Relaxed structures from a DFT study of W substituting for Al at the Σ9 (221)[1-10] symmetric tilt grain boundary in CsCl-type NiAl

They can include metastable forms and reference structures, such as a clean host or a free molecule. Learned potentials proposed many of the starting structures, and made any amorphous part.

A periodic cell (Al83Ni84W), relaxed in r2SCAN with the first 21 atoms held:
168
Lattice="6.075 6.075 0 -6.075 6.075 0 0 0 27.7289" pbc="T T T"
Al -4.05 4.291 0.31
Al 0 4.291 0.31
Al 4.05 4.291 0.31
Ni 0 2.107 1.282
Ni -4.05 6.519 1.345
Ni 0 6.519 1.345
Ni 4.05 6.519 1.345
Ni -2.025 8.182 1.282
Ni 2.025 8.182 1.282
Ni -2.025 4.365 26.165
Ni 2.025 4.366 26.165
Ni 0 10.44 26.165
Ni -4.05 5.968 26.339
Ni 0 5.968 26.339
Ni 4.05 5.968 26.339
Al -2.025 2.268 27.45
Al 2.025 2.268 27.45
Al 0 8.343 27.45
Al 0 0.327 27.491
Al -2.025 6.402 27.491
Al 2.025 6.402 27.491
Al -2.025 5.583 2.283
Al 2.024 5.583 2.283
Al 0 11.661 2.282
Al -2.026 2.736 2.742
Al 2.025 2.736 2.743
Ni -4.053 4.202 2.738
Ni -0.002 4.204 2.739
Ni 4.05 4.202 2.738
Al -0.001 8.809 2.741
Ni -0.001 1.593 3.663
Ni -2.025 7.662 3.66
Ni 2.023 7.661 3.66
Al -4.051 6.262 4.003
Al -0.001 6.258 4.01
Al 4.05 6.262 4.002
Ni -2.027 4.812 4.534
Ni 2.025 4.812 4.535
Ni -0.002 10.882 4.529
Al -0.001 3.524 5.041
Al -2.027 9.595 5.037
Al 2.024 9.595 5.037
Ni -2.027 2.165 5.437
Ni 2.024 2.165 5.438
Ni -0.001 8.241 5.435
Al -0.001 0.802 5.952
Al -2.024 6.877 5.955
Al 2.022 6.878 5.956
Ni -4.049 5.543 6.4
Ni -0.001 5.542 6.427
Ni 4.047 5.543 6.399
Al -2.027 4.186 6.913
Al 2.023 4.186 6.913
Al -0.002 10.26 6.908
Ni -0.003 2.829 7.4
Ni -2.031 8.904 7.395
Ni 2.026 8.904 7.395
Al -4.051 7.568 7.837
Al -0.002 7.574 7.847
Al 4.046 7.568 7.836
Ni -0.002 0.136 8.354
Ni -2.025 6.213 8.367
Ni 2.021 6.213 8.367
Al -4.052 4.863 8.78
Al -0.002 4.866 8.797
Al 4.046 4.863 8.78
Ni -2.028 3.54 9.297
Ni 2.024 3.541 9.298
Ni -0.003 9.635 9.294
Al -0.003 2.108 9.772
Al -2.022 8.211 9.781
Al 2.016 8.211 9.78
Ni -4.028 6.845 10.152
Ni 4.024 6.846 10.153
Ni -0.003 6.859 10.178
Al -2.015 5.584 10.886
Al 2.01 5.584 10.886
Al -0.003 11.678 10.876
Ni -4.028 4.14 11.086
Ni -0.002 4.082 11.07
Ni 4.024 4.139 11.088
Al -2.032 2.797 11.64
Al 2.026 2.796 11.639
Al -0.003 8.955 11.603
Ni -0.003 1.729 12.307
Ni -1.986 7.805 12.347
Ni 1.98 7.805 12.346
Ni -0.003 6.126 12.465
Ni -4.061 6.206 12.47
Ni 4.055 6.207 12.47
Al -0.003 3.812 13.579
Al -2.046 5.777 13.641
Al 2.041 5.778 13.642
Al -2.023 9.903 13.594
Al 2.016 9.903 13.594
Al -0.003 11.857 13.635
W -0.004 7.929 14.091
Al -4.032 7.882 14.188
Al 4.024 7.882 14.189
Ni -2.009 3.996 15.151
Ni 2.003 3.996 15.151
Ni -4.061 5.653 15.22
Ni -0.003 5.671 15.192
Ni 4.055 5.652 15.221
Ni -0.003 10.068 15.161
Al -2.036 6.625 16.12
Al 2.03 6.625 16.12
Al -0.002 0.526 16.164
Al -0.002 3.371 16.628
Ni -4.064 7.982 16.619
Ni -0.002 7.95 16.587
Ni 4.061 7.982 16.619
Al -2.033 9.433 16.599
Al 2.029 9.433 16.598
Ni -2.037 4.535 17.52
Ni 2.033 4.535 17.52
Ni -0.001 10.579 17.53
Al -4.058 5.919 17.87
Al -0.003 5.907 17.875
Al 4.053 5.919 17.87
Ni -0.002 1.321 18.408
Ni -2.027 7.347 18.398
Ni 2.022 7.347 18.398
Al -2.035 2.59 18.908
Al 2.031 2.59 18.908
Al -0.003 8.642 18.91
Ni -0.001 3.936 19.311
Ni -2.016 10.006 19.291
Ni 2.013 10.006 19.29
Al -2.035 5.29 19.825
Al 2.03 5.29 19.825
Al -0.002 11.373 19.816
Ni -4.058 6.636 20.276
Ni -0.002 6.615 20.278
Ni 4.054 6.636 20.276
Al -0.002 1.915 20.786
Al -2.025 7.983 20.778
Al 2.02 7.983 20.778
Ni -2.032 3.261 21.272
Ni 2.027 3.261 21.272
Ni -0.003 9.338 21.263
Al -4.055 4.597 21.702
Al -0.003 4.595 21.711
Al 4.05 4.597 21.702
Ni -2.03 5.953 22.229
Ni 2.022 5.952 22.229
Ni -0.003 12.031 22.227
Al -4.051 7.304 22.656
Al -0.002 7.304 22.653
Al 4.046 7.304 22.656
Ni -0.002 2.543 23.174
Ni -2.027 8.618 23.17
Ni 2.022 8.619 23.169
Al -2.028 3.959 23.646
Al 2.024 3.959 23.646
Al -0.002 10.034 23.642
Ni -4.053 5.315 24.022
Ni -0.003 5.316 24.025
Ni 4.049 5.316 24.022
Al -0.001 0.499 24.748
Al -2.027 6.575 24.747
Al 2.024 6.575 24.747
Ni -4.053 8.042 24.963
Ni -0.003 8.041 24.961
Ni 4.048 8.041 24.962
Al -0.001 3.278 25.51
Al -2.026 9.353 25.508
Al 2.024 9.352 25.508

A slab (Al83Ni84W), relaxed in r2SCAN with the first 21 atoms held:
168
Lattice="6.075 6.075 0 -6.075 6.075 0 0 0 39.63" pbc="T T F"
Ni -2.024 4.349 16.581
Ni 2.026 4.349 16.581
Ni 0.001 10.424 16.581
Ni -4.049 5.957 16.733
Ni 0.001 5.957 16.733
Ni 4.051 5.957 16.733
Al -2.024 2.251 17.849
Al 2.026 2.251 17.849
Al 0.001 8.326 17.849
Al 0.001 0.313 17.891
Al -2.024 6.388 17.891
Al 2.026 6.388 17.891
Al -4.049 4.27 18.435
Al 0.001 4.27 18.435
Al 4.051 4.27 18.435
Ni 0.001 2.087 19.417
Ni -2.024 8.162 19.417
Ni 2.026 8.162 19.417
Ni -4.049 6.499 19.472
Ni 0.001 6.499 19.472
Ni 4.051 6.499 19.472
Al 0.005 0.611 6.496
Al -2.02 6.686 6.496
Al 2.03 6.686 6.496
Ni -4.045 8.022 7.013
Ni 0.005 8.022 7.012
Ni 4.055 8.022 7.013
Al 0.004 3.305 7.236
Al -2.02 9.38 7.236
Al 2.029 9.38 7.236
Ni -2.02 4.579 7.86
Ni 2.03 4.579 7.86
Ni 0.005 10.653 7.86
Al -4.046 5.937 8.208
Al 0.004 5.937 8.208
Al 4.054 5.937 8.208
Ni 0.004 1.226 8.837
Ni -2.021 7.301 8.837
Ni 2.029 7.301 8.837
Al -2.022 2.575 9.283
Al 2.028 2.575 9.283
Al 0.003 8.65 9.283
Ni 0.004 3.941 9.694
Ni -2.021 10.016 9.694
Ni 2.028 10.016 9.694
Al -2.022 5.278 10.21
Al 2.028 5.278 10.21
Al 0.003 11.353 10.21
Ni -4.047 6.62 10.672
Ni 0.003 6.619 10.672
Ni 4.053 6.619 10.672
Al 0.002 1.908 11.177
Al -2.023 7.983 11.177
Al 2.027 7.983 11.177
Ni -2.023 3.259 11.645
Ni 2.027 3.259 11.644
Ni 0.002 9.333 11.644
Al -4.048 4.592 12.102
Al 0.002 4.592 12.102
Al 4.052 4.592 12.102
Ni -2.024 5.955 12.623
Ni 2.026 5.954 12.623
Ni 0.001 12.03 12.623
Al -4.049 7.307 13.047
Al 0.001 7.307 13.047
Al 4.051 7.307 13.047
Ni 0.001 2.54 13.568
Ni -2.024 8.615 13.568
Ni 2.026 8.615 13.567
Al -2.024 3.954 14.038
Al 2.026 3.953 14.038
Al 0.001 10.028 14.038
Ni -4.05 5.317 14.409
Ni 0 5.317 14.409
Ni 4.05 5.317 14.409
Al 0 0.492 15.147
Al -2.025 6.567 15.147
Al 2.026 6.567 15.147
Ni -4.05 8.033 15.359
Ni 0 8.033 15.359
Ni 4.05 8.034 15.359
Al 0.001 3.279 15.898
Al -2.024 9.354 15.897
Al 2.026 9.354 15.897
Al -2.025 5.568 20.412
Al 2.026 5.571 20.409
Al 0.002 11.643 20.412
Al -2.023 2.72 20.874
Al 2.026 2.718 20.873
Ni -4.05 4.187 20.87
Ni 0 4.188 20.865
Ni 4.049 4.187 20.865
Al -0.001 8.795 20.873
Ni 0.003 1.572 21.796
Ni -2.027 7.647 21.796
Ni 2.025 7.653 21.796
Al -4.049 6.244 22.142
Al 0 6.248 22.132
Al 4.052 6.248 22.132
Ni -2.025 4.798 22.665
Ni 2.025 4.799 22.654
Ni 0.001 10.872 22.665
Al 0 3.509 23.164
Al -2.024 9.584 23.164
Al 2.026 9.584 23.175
Ni -2.022 2.151 23.573
Ni 2.025 2.152 23.575
Ni -0.003 8.226 23.573
Al 0.004 0.787 24.091
Al -2.029 6.862 24.091
Al 2.026 6.866 24.085
Ni -0.004 5.532 24.529
Ni 4.055 5.532 24.53
Ni -4.05 5.526 24.556
Al -2.027 4.172 25.049
Al 2.025 4.183 25.03
Al 0.002 10.247 25.05
Ni 0.008 2.824 25.517
Ni -2.034 8.899 25.517
Ni 2.025 8.888 25.534
Al -4.05 7.559 25.985
Al -0.007 7.557 25.975
Al 4.057 7.557 25.975
Ni 0.014 0.121 26.505
Ni -2.038 6.196 26.505
Ni 2.026 6.202 26.49
Al -4.05 4.847 26.938
Al -0.01 4.859 26.907
Al 4.06 4.859 26.908
Ni -2.026 3.536 27.442
Ni 2.025 3.574 27.403
Ni 0.002 9.61 27.442
Al 0.004 2.126 27.884
Al -2.029 8.202 27.884
Al 2.025 8.186 27.903
Ni -4.049 6.836 28.323
Ni -0.016 6.831 28.298
Ni 4.066 6.83 28.299
Al 2.026 5.589 29.033
Al -2.034 5.561 29.084
Al 0.01 11.636 29.085
Ni -0.002 4.129 29.213
Ni 4.055 4.128 29.213
Ni -4.048 4.08 29.27
Al 2.026 2.84 29.703
Al -2.004 2.782 29.782
Al -0.019 8.857 29.782
Ni 0.049 1.696 30.35
Ni -2.072 7.771 30.348
Ni 2.026 7.792 30.408
Ni -0.013 6.203 30.611
Ni 4.066 6.201 30.612
Ni -4.049 6.111 30.65
Al -0.019 3.757 31.664
Al -2.003 9.83 31.665
W 2.026 9.921 31.778
Al 2.026 5.879 31.862
Al -1.999 6.032 31.995
Al -0.022 12.105 31.996
Al -4.049 7.928 32.213
Al 0.152 7.853 32.336
Al 3.899 7.853 32.335
Ni -2.064 3.98 33.089
Ni 2.026 3.981 33.13
Ni 0.03 5.548 33.117
Ni 4.022 5.548 33.117
Ni 0.041 10.055 33.09
Ni -4.047 5.706 33.234

A slab (Al83Ni84W), relaxed in r2SCAN with the first 21 atoms held:
168
Lattice="6.075 6.075 0 -6.075 6.075 0 0 0 39.63" pbc="T T F"
Ni -2.024 4.349 16.581
Ni 2.026 4.349 16.581
Ni 0.001 10.424 16.581
Ni -4.049 5.957 16.733
Ni 0.001 5.957 16.733
Ni 4.051 5.957 16.733
Al -2.024 2.251 17.849
Al 2.026 2.251 17.849
Al 0.001 8.326 17.849
Al 0.001 0.313 17.891
Al -2.024 6.388 17.891
Al 2.026 6.388 17.891
Al -4.049 4.27 18.435
Al 0.001 4.27 18.435
Al 4.051 4.27 18.435
Ni 0.001 2.087 19.417
Ni -2.024 8.162 19.417
Ni 2.026 8.162 19.417
Ni -4.049 6.499 19.472
Ni 0.001 6.499 19.472
Ni 4.051 6.499 19.472
Al -0.029 0.631 6.473
Al -1.999 6.705 6.473
Al 2.023 6.685 6.478
Ni -4.051 8.041 6.978
Ni -0.002 7.992 7.009
Ni 4.05 7.992 7.007
Al -0.001 3.296 7.245
Al -2.026 9.371 7.245
Al 2.024 9.355 7.239
Ni -2.041 4.571 7.846
Ni 2.025 4.587 7.832
Ni 0.013 10.647 7.847
W -4.051 5.935 8.122
Al 0.003 5.932 8.223
Al 4.044 5.934 8.224
Ni -0.003 1.242 8.849
Ni -2.023 7.318 8.849
Ni 2.024 7.286 8.825
Al -2.032 2.576 9.283
Al 2.023 2.596 9.271
Al 0.004 8.652 9.284
Ni -0.012 3.95 9.704
Ni -2.014 10.025 9.704
Ni 2.024 10.003 9.706
Al -2.031 5.274 10.209
Al 2.024 5.268 10.208
Al 0.003 11.35 10.21
Ni -4.051 6.613 10.595
Ni 0.004 6.619 10.682
Ni 4.044 6.619 10.682
Al 0.003 1.909 11.18
Al -2.03 7.984 11.18
Al 2.024 7.974 11.179
Ni -2.025 3.248 11.659
Ni 2.025 3.259 11.654
Ni -0.001 9.323 11.659
Al -4.051 4.598 12.102
Al -0.002 4.59 12.104
Al 4.05 4.59 12.105
Ni -2.022 5.95 12.627
Ni 2.024 5.953 12.621
Ni -0.005 12.025 12.627
Al -4.051 7.3 13.03
Al -0.001 7.303 13.054
Al 4.05 7.304 13.054
Ni 0.001 2.54 13.572
Ni -2.027 8.614 13.571
Ni 2.025 8.618 13.569
Al -2.023 3.956 14.043
Al 2.025 3.955 14.038
Al -0.003 10.031 14.043
Ni -4.051 5.32 14.409
Ni 0.003 5.319 14.411
Ni 4.045 5.319 14.411
Al -0.002 0.491 15.148
Al -2.024 6.566 15.148
Al 2.025 6.567 15.15
Ni -4.051 8.03 15.347
Ni 0 8.037 15.36
Ni 4.049 8.037 15.36
Al 0.002 3.279 15.901
Al -2.026 9.354 15.9
Al 2.026 9.356 15.899
Al -2.024 5.571 20.412
Al 2.026 5.57 20.411
Al 0.001 11.645 20.412
Al -2.025 2.721 20.875
Al 2.025 2.721 20.875
Ni -4.051 4.188 20.868
Ni -0.001 4.189 20.867
Ni 4.05 4.188 20.867
Al 0 8.795 20.874
Ni -0.001 1.576 21.797
Ni -2.025 7.652 21.797
Ni 2.025 7.65 21.797
Al -4.05 6.248 22.136
Al 0 6.248 22.136
Al 4.05 6.248 22.136
Ni -2.025 4.799 22.662
Ni 2.025 4.799 22.662
Ni 0 10.873 22.662
Al 0 3.511 23.168
Al -2.025 9.586 23.169
Al 2.025 9.585 23.168
Ni -2.025 2.153 23.573
Ni 2.024 2.153 23.573
Ni -0.001 8.228 23.573
Al 0 0.791 24.091
Al -2.026 6.866 24.091
Al 2.025 6.867 24.091
Ni -4.051 5.532 24.539
Ni -0.001 5.533 24.539
Ni 4.049 5.533 24.539
Al -2.026 4.179 25.045
Al 2.024 4.18 25.045
Al -0.001 10.254 25.045
Ni -0.001 2.825 25.524
Ni -2.026 8.9 25.524
Ni 2.024 8.901 25.524
Al -4.051 7.561 25.978
Al -0.001 7.561 25.978
Al 4.049 7.561 25.978
Ni 0 0.129 26.5
Ni -2.025 6.204 26.5
Ni 2.025 6.204 26.501
Al -4.051 4.859 26.92
Al -0.001 4.859 26.92
Al 4.048 4.859 26.92
Ni -2.026 3.552 27.433
Ni 2.024 3.551 27.433
Ni -0.001 9.627 27.433
Al -0.002 2.125 27.891
Al -2.027 8.2 27.891
Al 2.023 8.201 27.891
Ni -4.051 6.831 28.305
Ni -0.001 6.831 28.305
Ni 4.049 6.831 28.306
Al -2.026 5.582 29.07
Al 2.024 5.582 29.07
Al -0.001 11.657 29.07
Ni -4.05 4.121 29.229
Ni 0 4.121 29.229
Ni 4.05 4.121 29.229
Al -2.026 2.801 29.748
Al 2.024 2.801 29.748
Al -0.001 8.876 29.748
Ni -0.001 1.714 30.375
Ni -2.026 7.789 30.375
Ni 2.024 7.789 30.375
Ni -4.05 6.191 30.625
Ni 0 6.191 30.625
Ni 4.05 6.191 30.625
Al 0 3.778 31.685
Al -2.025 9.853 31.686
Al 2.025 9.853 31.686
Al -2.025 5.982 31.946
Al 2.025 5.982 31.946
Al 0 12.057 31.946
Al -4.051 7.887 32.303
Al -0.001 7.887 32.303
Al 4.049 7.887 32.303
Ni -2.026 4.006 33.122
Ni 2.024 4.006 33.122
Ni -4.049 5.579 33.136
Ni 0.001 5.579 33.136
Ni 4.051 5.579 33.136
Ni -0.001 10.081 33.122

A slab (Al83Ni84W), relaxed in r2SCAN with the first 21 atoms held:
168
Lattice="6.075 6.075 0 -6.075 6.075 0 0 0 39.63" pbc="T T F"
Ni -2.024 4.349 16.581
Ni 2.026 4.349 16.581
Ni 0.001 10.424 16.581
Ni -4.049 5.957 16.733
Ni 0.001 5.957 16.733
Ni 4.051 5.957 16.733
Al -2.024 2.251 17.849
Al 2.026 2.251 17.849
Al 0.001 8.326 17.849
Al 0.001 0.313 17.891
Al -2.024 6.388 17.891
Al 2.026 6.388 17.891
Al -4.049 4.27 18.435
Al 0.001 4.27 18.435
Al 4.051 4.27 18.435
Ni 0.001 2.087 19.417
Ni -2.024 8.162 19.417
Ni 2.026 8.162 19.417
Ni -4.049 6.499 19.472
Ni 0.001 6.499 19.472
Ni 4.051 6.499 19.472
Al 0.003 0.61 6.497
Al -2.022 6.685 6.497
Al 2.028 6.685 6.497
Ni -4.046 8.02 7.014
Ni 0.004 8.02 7.014
Ni 4.054 8.02 7.014
Al 0.003 3.304 7.236
Al -2.022 9.378 7.236
Al 2.028 9.379 7.236
Ni -2.022 4.577 7.86
Ni 2.028 4.577 7.86
Ni 0.003 10.652 7.86
Al -4.048 5.935 8.209
Al 0.002 5.935 8.209
Al 4.052 5.935 8.209
Ni 0.002 1.224 8.837
Ni -2.023 7.299 8.837
Ni 2.027 7.299 8.837
Al -2.024 2.574 9.284
Al 2.026 2.574 9.284
Al 0.001 8.649 9.283
Ni 0.002 3.94 9.694
Ni -2.023 10.014 9.694
Ni 2.027 10.014 9.694
Al -2.024 5.276 10.211
Al 2.026 5.277 10.211
Al 0.001 11.351 10.211
Ni -4.048 6.618 10.672
Ni 0.002 6.618 10.672
Ni 4.052 6.618 10.672
Al 0.001 1.906 11.177
Al -2.024 7.981 11.177
Al 2.026 7.981 11.177
Ni -2.024 3.257 11.645
Ni 2.026 3.257 11.645
Ni 0.001 9.332 11.645
Al -4.049 4.59 12.102
Al 0.001 4.59 12.103
Al 4.051 4.59 12.102
Ni -2.025 5.953 12.624
Ni 2.025 5.953 12.624
Ni 0 12.028 12.624
Al -4.049 7.306 13.047
Al 0.001 7.306 13.047
Al 4.051 7.306 13.047
Ni 0 2.539 13.568
Ni -2.025 8.614 13.568
Ni 2.025 8.614 13.568
Al -2.025 3.952 14.038
Al 2.026 3.952 14.038
Al 0 10.027 14.038
Ni -4.051 5.315 14.409
Ni -0.001 5.315 14.409
Ni 4.049 5.315 14.409
Al 0 0.491 15.147
Al -2.025 6.566 15.147
Al 2.025 6.566 15.147
Ni -4.051 8.033 15.359
Ni -0.001 8.033 15.359
Ni 4.049 8.033 15.359
Al 0.001 3.278 15.898
Al -2.024 9.353 15.898
Al 2.026 9.353 15.898
Al -2.023 5.574 20.416
Al 2.025 5.574 20.416
Al 0.001 11.648 20.409
Al -2.026 2.722 20.871
Al 2.027 2.722 20.871
Ni -4.049 4.189 20.867
Ni 0 4.191 20.868
Ni 4.049 4.19 20.867
Al 0.001 8.793 20.873
Ni 0 1.585 21.792
Ni -2.025 7.652 21.801
Ni 2.025 7.652 21.801
Al 0.001 6.248 22.142
Al 4.052 6.25 22.136
Al -4.05 6.25 22.136
Ni 0.001 10.864 22.648
Ni -2.029 4.807 22.672
Ni 2.031 4.807 22.672
Al 0.001 3.518 23.164
Al -2.024 9.588 23.168
Al 2.025 9.588 23.168
Ni -2.027 2.159 23.569
Ni 2.028 2.159 23.569
Ni 0 8.225 23.575
Al 0.001 0.792 24.066
Al -2.023 6.864 24.097
Al 2.024 6.864 24.097
Ni -4.05 5.529 24.543
Ni 4.051 5.529 24.543
Ni 0 5.52 24.552
Al 0 10.251 25.033
Al -2.025 4.179 25.064
Al 2.025 4.179 25.064
Ni 0 2.824 25.496
Ni -2.022 8.902 25.519
Ni 2.023 8.902 25.519
Al 0 7.549 25.979
Al -4.043 7.568 25.97
Al 4.043 7.568 25.97
Ni 0 0.14 26.434
Ni -2.017 6.206 26.521
Ni 2.017 6.207 26.522
Al -4.045 4.853 26.934
Al 0 4.864 26.945
Al 4.044 4.853 26.934
Ni 0 9.601 27.405
Ni -2.033 3.545 27.474
Ni 2.034 3.544 27.474
Al 0 2.124 27.858
Al -2.019 8.231 27.884
Al 2.018 8.231 27.885
Ni -4.027 6.851 28.295
Ni 4.027 6.851 28.295
Ni 0 6.899 28.352
Al 0 11.659 28.82
Al -2.001 5.533 29.056
Al 2.002 5.533 29.056
Ni 0.002 4.049 29.222
Ni -4.058 4.126 29.318
Ni 4.062 4.126 29.318
Al -2.056 2.732 29.817
Al 2.058 2.732 29.818
Al 0.002 9.025 29.805
Ni 0.001 1.595 30.322
Ni -1.883 7.695 30.273
Ni 1.887 7.694 30.274
Ni 0.002 6.076 30.633
Ni -3.981 6.245 30.594
Ni 3.984 6.245 30.594
W 0.002 11.426 31.479
Al 0.001 3.777 31.599
Al -2.171 9.561 31.785
Al 2.175 9.561 31.784
Al -2.084 6.004 32.023
Al 2.088 6.005 32.025
Al 0.002 7.794 32.258
Al -1.551 1.632 32.394
Al 1.553 1.631 32.395
Ni -1.916 3.885 33.044
Ni 1.919 3.884 33.043
Ni -4.175 5.428 33.047
Ni 4.181 5.428 33.047
Ni 0.002 5.547 33.113
Ni 0.003 9.912 33.235

A slab (Al83Ni84W), relaxed in r2SCAN with the first 21 atoms held:
168
Lattice="6.075 6.075 0 -6.075 6.075 0 0 0 39.63" pbc="T T F"
Ni -2.024 4.349 16.581
Ni 2.026 4.349 16.581
Ni 0.001 10.424 16.581
Ni -4.049 5.957 16.733
Ni 0.001 5.957 16.733
Ni 4.051 5.957 16.733
Al -2.024 2.251 17.849
Al 2.026 2.251 17.849
Al 0.001 8.326 17.849
Al 0.001 0.313 17.891
Al -2.024 6.388 17.891
Al 2.026 6.388 17.891
Al -4.049 4.27 18.435
Al 0.001 4.27 18.435
Al 4.051 4.27 18.435
Ni 0.001 2.087 19.417
Ni -2.024 8.162 19.417
Ni 2.026 8.162 19.417
Ni -4.049 6.499 19.472
Ni 0.001 6.499 19.472
Ni 4.051 6.499 19.472
Al 0.003 0.609 6.496
Al -2.022 6.684 6.496
Al 2.028 6.684 6.497
Ni -4.047 8.02 7.013
Ni 0.003 8.02 7.013
Ni 4.053 8.02 7.013
Al 0.002 3.303 7.236
Al -2.023 9.378 7.236
Al 2.027 9.378 7.236
Ni -2.022 4.576 7.86
Ni 2.028 4.576 7.86
Ni 0.003 10.652 7.86
Al -4.048 5.935 8.208
Al 0.002 5.935 8.209
Al 4.052 5.935 8.208
Ni 0.002 1.224 8.837
Ni -2.023 7.299 8.837
Ni 2.027 7.299 8.837
Al -2.024 2.574 9.283
Al 2.026 2.574 9.283
Al 0.001 8.649 9.283
Ni 0.002 3.939 9.694
Ni -2.023 10.014 9.694
Ni 2.026 10.014 9.694
Al -2.024 5.276 10.21
Al 2.026 5.276 10.21
Al 0.001 11.351 10.21
Ni -4.049 6.618 10.672
Ni 0.001 6.618 10.672
Ni 4.051 6.618 10.672
Al 0.001 1.906 11.177
Al -2.024 7.981 11.177
Al 2.026 7.981 11.177
Ni -2.024 3.257 11.645
Ni 2.025 3.257 11.645
Ni 0.001 9.332 11.645
Al -4.049 4.59 12.103
Al 0.001 4.59 12.102
Al 4.051 4.59 12.102
Ni -2.025 5.953 12.623
Ni 2.025 5.953 12.623
Ni 0 12.028 12.624
Al -4.05 7.306 13.047
Al 0 7.306 13.047
Al 4.05 7.306 13.047
Ni 0 2.539 13.568
Ni -2.025 8.614 13.568
Ni 2.025 8.614 13.568
Al -2.025 3.952 14.038
Al 2.025 3.952 14.038
Al 0 10.027 14.038
Ni -4.051 5.315 14.409
Ni -0.001 5.315 14.409
Ni 4.049 5.315 14.409
Al 0 0.491 15.147
Al -2.025 6.566 15.147
Al 2.025 6.566 15.147
Ni -4.051 8.033 15.359
Ni -0.001 8.033 15.359
Ni 4.05 8.033 15.359
Al 0.001 3.279 15.898
Al -2.024 9.353 15.898
Al 2.026 9.353 15.898
Al -2.025 5.577 20.411
Al 2.027 5.576 20.411
Al 0.001 11.651 20.419
Al -2.023 2.723 20.874
Al 2.023 2.723 20.875
Ni -4.051 4.192 20.869
Ni -0.001 4.192 20.864
Ni 4.05 4.191 20.869
Al 0 8.8 20.87
Ni -0.001 1.578 21.808
Ni -2.026 7.661 21.798
Ni 2.025 7.66 21.797
Al -4.049 6.253 22.139
Al 0 6.258 22.128
Al 4.049 6.253 22.139
Ni -2.022 4.806 22.657
Ni 2.022 4.806 22.657
Ni 0 10.886 22.68
Al 0 3.519 23.165
Al -2.028 9.596 23.17
Al 2.026 9.596 23.169
Ni -2.019 2.158 23.579
Ni 2.016 2.157 23.58
Ni -0.001 8.239 23.57
Al -0.001 0.794 24.108
Al -2.031 6.874 24.085
Al 2.029 6.874 24.085
Ni -4.053 5.538 24.549
Ni -0.001 5.546 24.523
Ni 4.051 5.538 24.549
Al -2.025 4.188 25.034
Al 2.021 4.188 25.034
Al -0.002 10.253 25.071
Ni -0.002 2.834 25.526
Ni -2.045 8.902 25.513
Ni 2.041 8.902 25.512
Al -4.06 7.565 25.997
Al -0.003 7.583 25.967
Al 4.054 7.565 25.997
Ni -0.003 0.133 26.535
Ni -2.036 6.212 26.484
Ni 2.031 6.212 26.484
Al -4.059 4.867 26.928
Al -0.002 4.88 26.901
Al 4.051 4.867 26.928
Ni -2.011 3.576 27.408
Ni 2.006 3.575 27.41
Ni -0.004 9.633 27.52
Al -0.004 2.146 27.899
Al -2.034 8.202 27.877
Al 2.028 8.204 27.875
Ni -0.002 6.864 28.286
Ni -4.068 6.844 28.356
Ni 4.062 6.845 28.357
Al -2.038 5.596 29.061
Al 2.033 5.595 29.061
Al -0.003 11.652 29.128
Ni -4.028 4.096 29.22
Ni 4.023 4.095 29.22
Ni -0.002 4.197 29.23
Al -1.966 2.844 29.717
Al 1.959 2.841 29.719
W -0.003 8.889 29.938
Ni -2.169 7.733 30.321
Ni 2.163 7.733 30.318
Ni -0.005 1.746 30.405
Ni -0.002 6.374 30.612
Ni -4.193 6.099 30.722
Ni 4.186 6.097 30.722
Al -0.003 3.825 31.687
Al -2.262 9.852 31.658
Al 2.254 9.851 31.657
Ni -0.004 10.38 31.811
Al -1.989 6.021 31.954
Al 1.983 6.024 31.955
Al -3.934 7.927 32.317
Al 3.932 7.929 32.313
Al -0.002 0.434 32.464
Al -0.008 7.996 32.473
Ni -1.946 4.047 33.147
Ni 1.939 4.049 33.147
Ni -3.979 5.625 33.132
Ni 3.974 5.627 33.132
Ni -0.003 5.686 33.158
